Relaxed structures from a DFT study of P on S's site at the S core of the 30° Shockley partial in ZnS (F-43m)

They can include metastable forms and reference structures, such as a clean host or a free molecule. Learned potentials proposed many of the starting structures, and made any amorphous part.

The defect in the dipole's cell (PS287Zn288, net moment 1 μB), relaxed in r2SCAN:
576
Lattice="20.4859 -18.6917 0.9476 19.2474 18.6917 -1.1336 0 0 15.2456" pbc="T T T"
Zn 12.668 9.682 -0.461
Zn 25.897 9.76 -0.525
S 12.692 12.043 -0.461
S 25.883 12.064 -0.484
S 21.553 5.838 -0.362
Zn 17.112 6.591 -0.363
Zn 23.731 6.64 -0.422
S 17.102 8.932 -0.398
S 23.708 8.957 -0.44
Zn 19.303 9.717 -0.393
S 19.316 12.051 -0.374
Zn 14.911 12.801 -0.388
Zn 21.52 12.851 -0.401
Zn 21.613 3.513 -0.276
S 21.553 15.181 -0.337
Zn 17.182 15.939 -0.301
S 24.026 -0.396 -0.073
Zn 13.006 0.364 -0.077
Zn 19.618 0.394 -0.086
Zn 26.153 0.446 -0.102
S 22.007 -3.495 0.095
Zn 17.559 -2.721 0.098
Zn 24.197 -2.735 0.116
S 15.394 -3.515 0.178
S 28.75 -3.439 0.221
Zn 15.44 -5.829 0.253
Zn 28.736 -5.826 0.308
P 10.99 -0.546 0.305
S 13.272 -6.668 0.369
Zn 11.037 -2.795 0.421
Zn 30.99 -2.776 0.541
Zn 8.844 -5.862 0.56
S 8.823 -3.576 0.645
S 35.443 -3.542 0.627
Zn 4.519 -2.701 0.747
S 31.179 -0.398 0.809
S 37.772 -0.411 0.758
Zn 35.606 0.384 0.803
S 4.583 -0.367 0.852
Zn 2.422 0.416 0.913
Zn 9.029 0.377 0.921
S 35.746 2.712 0.985
Zn 4.83 3.525 1.092
Zn 31.47 3.604 1.116
S 9.286 2.735 1.207
S 31.447 5.896 1.186
Zn 7.117 6.608 1.247
Zn 29.254 0.631 1.318
S 29.255 2.875 1.35
Zn 11.558 3.368 1.438
S 11.556 5.768 1.408
Zn 27.02 6.691 1.358
S 27.01 8.99 1.371
Zn 24.811 12.876 1.432
S 18.243 5.829 1.549
S 24.853 5.861 1.481
Zn 13.76 6.549 1.491
Zn 20.431 6.614 1.542
S 13.775 8.911 1.452
S 20.413 8.945 1.512
Zn 15.983 9.685 1.505
Zn 22.606 9.744 1.472
S 16.008 12.033 1.518
S 22.609 12.068 1.497
Zn 18.218 12.82 1.535
S 16.123 2.714 1.602
S 22.737 2.724 1.638
Zn 18.302 3.493 1.633
Zn 24.885 3.549 1.559
S 18.262 15.159 1.599
Zn 20.477 15.965 1.579
S 20.739 -0.393 1.836
S 27.325 -0.38 1.832
Zn 16.335 0.378 1.831
Zn 22.898 0.401 1.818
S 14.201 -0.407 1.881
S 23.08 -15.938 2.025
S 18.69 -3.501 2.011
S 25.357 -3.481 2.041
Zn 20.869 -2.724 1.989
Zn 18.708 -15.169 2.06
S 18.763 -12.839 2.13
S 25.372 -12.819 2.115
Zn 20.971 -12.047 2.101
S 20.986 -9.711 2.122
Zn 23.191 -8.937 2.126
S 23.185 -6.593 2.093
Zn 18.743 -5.828 2.095
Zn 25.388 -5.837 2.129
Zn 14.258 -2.721 2.079
Zn 27.564 -2.749 2.089
Zn 14.413 -12.042 2.216
S 27.619 -9.72 2.191
Zn 16.585 -8.933 2.172
S 16.557 -6.615 2.156
S 29.849 -6.603 2.231
S 14.395 -9.737 2.258
Zn 29.836 -8.977 2.281
Zn 12.17 -5.905 2.292
S 12.145 -3.631 2.293
Zn 9.97 -8.939 2.398
S 9.954 -6.642 2.449
Zn 32.075 -5.882 2.388
S 32.112 -3.518 2.449
Zn 34.354 -2.772 2.536
S 5.581 -3.499 2.639
Zn 7.802 -2.685 2.56
S 7.808 -0.373 2.748
S 34.483 -0.423 2.698
Zn 32.355 0.429 2.737
Zn 38.879 0.397 2.672
S 1.316 -0.387 2.812
Zn 5.683 0.419 2.778
Zn 34.698 3.524 2.901
S 32.483 2.737 3.005
S 5.917 2.759 3.002
Zn 8.182 3.471 3.107
Zn 30.35 6.68 3.107
S 8.211 5.837 3.165
Zn 28.118 3.644 3.269
S 28.142 5.928 3.253
Zn 10.445 6.552 3.296
S 10.453 8.927 3.252
Zn 25.903 9.772 3.286
S 25.897 12.079 3.326
S 12.757 2.669 3.39
S 14.906 5.807 3.408
S 21.555 5.84 3.45
Zn 17.104 6.582 3.447
Zn 23.733 6.645 3.39
S 17.099 8.925 3.413
S 23.714 8.963 3.371
Zn 12.667 9.681 3.35
Zn 19.299 9.713 3.419
S 12.691 12.041 3.351
S 19.314 12.048 3.437
Zn 14.911 12.8 3.424
Zn 21.518 12.849 3.41
S 26.008 2.751 3.47
Zn 14.946 3.455 3.48
Zn 21.613 3.514 3.535
S 21.551 15.179 3.475
Zn 17.181 15.938 3.511
S 19.443 2.721 3.553
S 10.955 -0.555 3.723
S 24.027 -0.396 3.74
Zn 19.618 0.394 3.729
Zn 26.153 0.446 3.71
S 17.461 -0.395 3.753
Zn 13.015 0.33 3.765
Zn 21.995 -15.161 3.935
S 22.008 -3.495 3.907
Zn 17.56 -2.722 3.911
Zn 24.198 -2.734 3.928
S 19.778 -15.96 3.959
S 22.061 -12.823 4.004
Zn 17.683 -12.048 4.043
Zn 24.278 -12.049 4.02
S 24.301 -9.701 4.035
Zn 19.882 -8.936 4.029
S 19.863 -6.604 4.003
S 26.523 -6.583 4.046
Zn 22.057 -5.833 3.992
S 15.395 -3.514 3.99
S 28.75 -3.439 4.032
S 15.481 -12.85 4.112
S 17.683 -9.723 4.072
Zn 26.516 -8.945 4.088
Zn 15.442 -5.828 4.066
Zn 28.736 -5.826 4.12
Zn 13.293 -8.965 4.176
S 13.275 -6.667 4.193
Zn 11.048 -2.752 4.205
S 11.081 -9.714 4.29
Zn 8.858 -5.832 4.366
S 8.842 -3.536 4.448
S 35.442 -3.543 4.439
Zn 30.99 -2.776 4.352
Zn 4.516 -2.704 4.556
S 31.179 -0.398 4.62
S 37.772 -0.411 4.571
Zn 35.606 0.384 4.615
S 4.569 -0.37 4.673
Zn 9.12 0.322 4.721
Zn 2.413 0.417 4.73
S 35.746 2.711 4.797
Zn 4.825 3.527 4.906
Zn 31.47 3.605 4.927
S 9.318 2.685 5.011
S 31.448 5.897 4.998
Zn 29.255 0.632 5.13
Zn 7.114 6.611 5.062
S 29.255 2.876 5.162
S 11.558 5.766 5.218
Zn 27.022 6.697 5.169
S 27.013 8.997 5.182
Zn 24.814 12.877 5.242
Zn 11.57 3.375 5.254
S 24.854 5.864 5.293
Zn 13.763 6.547 5.302
S 13.775 8.908 5.263
S 20.413 8.944 5.323
Zn 15.982 9.683 5.316
Zn 22.607 9.745 5.282
S 16.008 12.032 5.329
S 22.612 12.069 5.308
Zn 18.218 12.819 5.346
S 16.116 2.712 5.412
S 22.738 2.725 5.45
Zn 18.298 3.49 5.443
Zn 24.886 3.551 5.37
S 18.24 5.827 5.36
Zn 20.429 6.613 5.352
S 18.262 15.158 5.411
Zn 20.477 15.964 5.39
S 20.739 -0.393 5.649
S 27.326 -0.379 5.644
Zn 16.315 0.378 5.635
Zn 22.898 0.402 5.63
S 14.169 -0.407 5.697
S 23.076 -15.938 5.838
S 18.69 -3.501 5.825
Zn 20.87 -2.724 5.801
Zn 18.708 -15.17 5.872
S 18.763 -12.839 5.942
S 25.37 -12.818 5.929
Zn 20.971 -12.047 5.913
S 20.987 -9.711 5.934
Zn 23.192 -8.937 5.938
S 23.185 -6.593 5.904
Zn 18.744 -5.828 5.907
Zn 25.388 -5.836 5.94
S 25.357 -3.481 5.852
Zn 14.262 -2.724 5.889
Zn 27.565 -2.748 5.9
Zn 14.414 -12.041 6.029
S 27.618 -9.72 6.003
Zn 16.587 -8.932 5.984
S 16.559 -6.613 5.969
S 29.848 -6.604 6.042
S 14.397 -9.736 6.073
Zn 29.836 -8.978 6.092
Zn 12.162 -5.866 6.094
S 12.128 -3.581 6.091
Zn 9.972 -8.926 6.207
Zn 32.074 -5.883 6.2
S 9.955 -6.627 6.257
S 32.112 -3.518 6.26
Zn 34.354 -2.772 6.347
S 5.584 -3.498 6.448
Zn 7.802 -2.687 6.374
S 7.842 -0.375 6.538
S 34.483 -0.423 6.51
Zn 32.354 0.429 6.549
Zn 38.877 0.396 6.486
S 1.313 -0.388 6.629
Zn 5.707 0.415 6.571
Zn 34.699 3.524 6.712
S 32.483 2.737 6.816
S 5.927 2.755 6.808
Zn 8.197 3.451 6.902
Zn 30.351 6.685 6.917
S 8.216 5.822 6.969
Zn 28.118 3.647 7.079
S 28.143 5.931 7.063
Zn 10.445 6.551 7.106
S 10.453 8.925 7.062
Zn 25.903 9.773 7.098
S 25.897 12.08 7.137
S 12.761 2.677 7.208
S 14.908 5.809 7.22
Zn 23.732 6.645 7.201
S 17.1 8.926 7.225
S 23.714 8.963 7.182
Zn 12.667 9.679 7.161
Zn 19.301 9.714 7.23
S 12.691 12.04 7.162
S 19.316 12.049 7.248
Zn 14.91 12.799 7.235
Zn 21.521 12.85 7.22
S 26.009 2.752 7.281
Zn 14.951 3.458 7.296
Zn 21.61 3.513 7.346
S 21.554 5.84 7.26
Zn 17.106 6.583 7.259
S 21.555 15.18 7.286
Zn 17.181 15.938 7.322
S 19.44 2.721 7.363
Zn 19.607 0.393 7.537
Zn 26.154 0.448 7.521
S 10.944 -0.537 7.57
S 17.446 -0.394 7.558
S 24.028 -0.395 7.551
Zn 12.998 0.342 7.593
Zn 21.994 -15.161 7.748
S 22.008 -3.495 7.718
Zn 17.558 -2.721 7.722
Zn 24.198 -2.734 7.74
S 19.777 -15.96 7.772
S 22.059 -12.823 7.816
Zn 24.276 -12.048 7.833
S 24.3 -9.7 7.847
Zn 19.883 -8.936 7.841
S 19.864 -6.605 7.814
Zn 22.058 -5.833 7.804
S 15.39 -3.51 7.803
S 28.75 -3.439 7.843
S 15.482 -12.851 7.923
Zn 17.684 -12.048 7.855
S 17.685 -9.723 7.883
Zn 26.515 -8.943 7.9
S 26.523 -6.582 7.858
Zn 15.441 -5.826 7.876
Zn 28.736 -5.826 7.931
Zn 13.29 -8.949 7.984
S 13.267 -6.647 7.994
Zn 11.036 -2.733 8.03
S 11.081 -9.707 8.099
Zn 8.857 -5.833 8.18
Zn 30.99 -2.776 8.163
S 8.839 -3.536 8.263
S 35.442 -3.544 8.25
Zn 4.521 -2.701 8.366
S 31.179 -0.398 8.432
S 37.77 -0.412 8.383
Zn 35.605 0.383 8.427
S 4.589 -0.367 8.474
Zn 9.108 0.339 8.537
Zn 2.427 0.416 8.538
S 35.746 2.711 8.608
Zn 4.832 3.525 8.712
Zn 31.47 3.606 8.738
S 9.317 2.695 8.826
S 31.448 5.898 8.807
Zn 29.255 0.633 8.94
Zn 7.117 6.606 8.865
S 29.255 2.876 8.972
S 11.558 5.771 9.03
Zn 27.021 6.697 8.98
S 27.013 8.997 8.993
Zn 11.57 3.383 9.068
S 24.854 5.864 9.104
Zn 13.764 6.549 9.114
S 13.775 8.91 9.074
S 20.413 8.945 9.134
Zn 15.983 9.684 9.127
Zn 22.607 9.745 9.094
S 16.008 12.032 9.14
S 22.612 12.07 9.119
Zn 24.814 12.878 9.055
S 16.117 2.712 9.226
Zn 24.885 3.551 9.181
S 18.241 5.827 9.172
Zn 20.43 6.614 9.164
Zn 18.219 12.819 9.157
S 18.264 15.159 9.221
Zn 20.479 15.965 9.2
S 22.737 2.725 9.26
Zn 18.299 3.491 9.256
Zn 16.312 0.379 9.449
Zn 22.896 0.402 9.439
S 14.165 -0.405 9.512
S 20.737 -0.393 9.454
S 27.326 -0.379 9.455
S 23.082 -15.939 9.648
S 18.688 -3.501 9.634
Zn 20.868 -2.725 9.612
Zn 18.707 -15.17 9.684
S 25.372 -12.82 9.737
Zn 20.97 -12.047 9.725
S 20.986 -9.711 9.746
Zn 23.191 -8.937 9.75
S 23.186 -6.593 9.716
Zn 18.744 -5.828 9.717
S 25.358 -3.481 9.664
Zn 14.259 -2.723 9.706
Zn 27.565 -2.748 9.712
S 18.763 -12.84 9.754
Zn 14.413 -12.038 9.837
S 27.619 -9.723 9.811
Zn 16.587 -8.931 9.794
S 16.558 -6.613 9.778
Zn 25.388 -5.835 9.752
S 14.395 -9.733 9.876
Zn 29.835 -8.977 9.901
S 29.848 -6.603 9.853
Zn 12.159 -5.861 9.907
S 12.121 -3.573 9.906
Zn 9.972 -8.927 10.018
Zn 32.074 -5.883 10.01
S 9.954 -6.627 10.069
S 32.111 -3.518 10.072
Zn 34.354 -2.772 10.158
Zn 7.803 -2.691 10.192
S 5.585 -3.496 10.26
S 34.482 -0.423 10.322
Zn 38.882 0.396 10.296
S 1.319 -0.387 10.435
S 7.849 -0.375 10.352
Zn 5.71 0.417 10.383
Zn 32.354 0.429 10.36
Zn 34.698 3.525 10.523
S 32.482 2.737 10.627
S 5.928 2.757 10.619
Zn 8.193 3.466 10.714
Zn 30.35 6.682 10.728
S 8.215 5.832 10.778
Zn 28.118 3.645 10.89
S 28.143 5.929 10.874
Zn 10.444 6.558 10.917
S 10.453 8.931 10.873
Zn 25.902 9.77 10.91
S 12.759 2.681 11.018
S 14.908 5.81 11.032
Zn 23.732 6.645 11.012
S 17.1 8.927 11.036
S 23.713 8.963 10.994
Zn 12.668 9.682 10.972
Zn 19.301 9.714 11.041
S 12.691 12.043 10.973
S 25.894 12.078 10.95
Zn 14.911 12.801 11.046
Zn 21.52 12.85 11.032
S 26.008 2.751 11.091
Zn 14.953 3.46 11.11
S 21.555 5.84 11.071
Zn 17.107 6.584 11.071
S 19.315 12.05 11.059
S 21.554 15.18 11.097
Zn 17.182 15.939 11.133
S 19.443 2.721 11.174
Zn 21.613 3.514 11.157
Zn 19.613 0.393 11.346
Zn 26.153 0.447 11.331
S 17.454 -0.395 11.364
S 24.027 -0.396 11.361
Zn 13.008 0.353 11.407
S 22.007 -3.495 11.529
Zn 17.557 -2.721 11.533
S 19.78 -15.96 11.582
Zn 21.997 -15.162 11.557
S 22.061 -12.823 11.627
Zn 24.278 -12.049 11.642
S 19.863 -6.604 11.625
Zn 22.057 -5.833 11.615
S 15.389 -3.512 11.614
Zn 24.198 -2.734 11.551
S 10.966 -0.543 11.555
S 15.48 -12.85 11.732
Zn 17.683 -12.048 11.666
S 17.684 -9.723 11.694
S 24.301 -9.701 11.658
Zn 19.882 -8.936 11.653
Zn 26.516 -8.944 11.708
S 26.524 -6.583 11.668
Zn 15.441 -5.827 11.687
Zn 28.736 -5.826 11.742
S 28.75 -3.439 11.655
Zn 13.291 -8.956 11.791
S 13.269 -6.656 11.798
S 11.081 -9.711 11.908
Zn 11.037 -2.763 11.859
Zn 8.855 -5.84 11.995
Zn 30.99 -2.776 11.975
S 8.835 -3.544 12.078
S 35.443 -3.543 12.061
Zn 4.52 -2.702 12.18
S 31.179 -0.398 12.243
S 37.772 -0.41 12.192
Zn 35.606 0.384 12.238
S 4.589 -0.368 12.283
Zn 2.426 0.416 12.348
Zn 9.065 0.365 12.339
S 35.746 2.712 12.419
Zn 4.83 3.525 12.524
Zn 31.469 3.605 12.549
S 9.311 2.71 12.637
S 31.447 5.896 12.618
Zn 7.115 6.613 12.676
Zn 29.254 0.631 12.752
S 29.254 2.875 12.783
S 11.557 5.78 12.84
Zn 27.021 6.692 12.791
S 27.011 8.991 12.804
Zn 11.572 3.392 12.882
S 24.853 5.862 12.915
Zn 13.764 6.553 12.926
S 13.776 8.914 12.886
S 20.413 8.945 12.945
Zn 15.984 9.687 12.938
Zn 22.606 9.745 12.905
S 22.609 12.069 12.931
Zn 24.811 12.876 12.868
S 16.124 2.716 13.037
Zn 24.885 3.549 12.992
S 18.243 5.83 12.983
Zn 20.432 6.615 12.975
S 16.009 12.034 12.952
Zn 18.219 12.82 12.969
S 18.263 15.16 13.032
Zn 20.478 15.965 13.012
S 22.737 2.724 13.072
Zn 18.305 3.494 13.067
S 14.196 -0.405 13.314
S 20.738 -0.393 13.266
S 27.325 -0.38 13.266
Zn 16.336 0.383 13.262
Zn 22.897 0.401 13.25
S 18.689 -3.501 13.444
Zn 20.868 -2.724 13.422
S 23.081 -15.939 13.459
Zn 18.708 -15.17 13.494
S 25.372 -12.819 13.548
Zn 20.971 -12.047 13.536
S 23.185 -6.593 13.527
Zn 18.743 -5.828 13.528
S 25.357 -3.482 13.475
Zn 14.255 -2.723 13.521
Zn 27.564 -2.749 13.523
S 18.763 -12.839 13.565
Zn 14.413 -12.041 13.648
S 20.986 -9.711 13.557
S 27.619 -9.718 13.622
Zn 16.585 -8.932 13.605
Zn 23.192 -8.937 13.561
S 16.557 -6.615 13.589
Zn 25.388 -5.837 13.563
S 14.395 -9.736 13.687
Zn 29.837 -8.976 13.714
S 29.849 -6.602 13.665
Zn 12.164 -5.89 13.718
S 12.132 -3.61 13.721
Zn 9.971 -8.937 13.829
Zn 32.075 -5.882 13.822
S 9.953 -6.639 13.881
S 32.112 -3.517 13.883
Zn 34.354 -2.771 13.97
Zn 7.805 -2.7 14.013
S 5.581 -3.499 14.073
S 34.483 -0.423 14.132
Zn 38.881 0.397 14.106
S 1.318 -0.387 14.245
S 7.841 -0.382 14.16
Zn 5.704 0.416 14.198
Zn 32.354 0.429 14.171
Zn 34.698 3.524 14.334
S 32.482 2.737 14.438
S 5.923 2.756 14.43
Zn 8.184 3.478 14.527
Zn 30.35 6.679 14.54
S 8.213 5.842 14.588
Zn 28.118 3.643 14.702
S 28.142 5.927 14.686
Zn 10.446 6.556 14.733
S 10.454 8.93 14.686
S 12.775 2.712 14.819
S 14.915 5.823 14.843
S 26.008 2.75 14.903
Zn 14.964 3.475 14.919
S 19.443 2.721 14.987
S 17.462 -0.395 15.181
S 19.779 -15.96 15.393
Zn 21.997 -15.162 15.369
S 22.061 -12.823 15.438
S 19.862 -6.604 15.436
Zn 22.056 -5.833 15.426
S 15.48 -12.85 15.544
Zn 17.683 -12.048 15.477
Zn 24.279 -12.049 15.454
S 17.683 -9.723 15.506
S 24.302 -9.701 15.469
Zn 19.881 -8.936 15.464
Zn 26.516 -8.945 15.522
S 26.524 -6.583 15.48
Zn 13.292 -8.965 15.604
S 11.08 -9.715 15.722
